compound  symmetry  system  method  remark  result
monoclinic BaCaC2O6  P2_1/m, no. 11  (010) surface, 5.2 Å thick layer  r2SCAN  -  ionization energy 6.26 eV
monoclinic SrFeN2  P2_1/c, no. 14  (001) surface, 12.3 Å thick layer  r2SCAN  -  work function φ 2.48 eV
rhombohedral Ag2CuAl2  R-3m, no. 166  neutral Cu_i, 35-atom supercell  r2SCAN  doubtful: the cells may differ in a second way, such as a distortion that only some of them made, so their differences needn't come from the stated change  max. displacement of host atoms 1.928 angstrom
Sr3In4Ge2  C2/m  (010) surface, 6.9 Å film  BEEF-vdW  doubtful: it includes the strain energy of another functional's geometry  γ_surf 0.63 J m-2